First-principles data

Compound & Case & Functional & Remark & Result \\
\hline
clean GaN(10-10) & surface N atom (bonded to 3 Ga, and to Al of the adsorbate; level with the adsorbate-free surface's top heavy atom) beside intact adsorbed AlMe2Cl, adsorption density 1.01 nm⁻² & r²SCAN ΔSCF on r²SCAN+rVV10 geometries & its lab check passed, but had no case like this; at best metastable, as a reacted form is lower & BE(N 1s) relative to E$_{vac}$ of the surface prior to adsorption (single-line experimental calibration) 401.60 eV; binding energy offset of the nitrogen 1s photoemission peak from the substrate's own peak -0.19 eV; ΔBE_initial(N 1s) vs. substrate peak -0.50 eV; N 1s core-level shift from the substrate line (final-state part only) 0.31 eV \\
a-HfO$_{2}$ with OH coverage of 6.7 nm⁻² & N atom (in C12H29N3Ta; bonded to C and Ta) of the adsorbed product of the step O-H* + Ta(NtBu)(NEt2)3 → O-Ta(NtBu)(NEt2)2* + HNEt2, adsorption density 0.84 nm⁻² & HSE06 ΔSCF on r²SCAN+rVV10 geometries & its lab check passed, but had no case like this; one small patch, and a learned potential made the glass; the product may have lower forms & BE(N 1s) relative to E$_{vac}$ of the surface prior to adsorption (single-line experimental calibration) 400.93 eV \\